Calculated properties

Q: What does r2SCAN give for TaPdGa in I4mm?
A: The average Bader charge of Ta is 0.79 e, the average Bader charge of Pd is -0.80 e and the average Bader charge of Ga is 0.00 e.

Task: estimate the r2SCAN+U result for VSb2F8 in C2/c, no. 15.
Answer: average Bader charge of V 1.63 e, average Bader charge of Sb 2.22 e and average Bader charge of F -0.76 e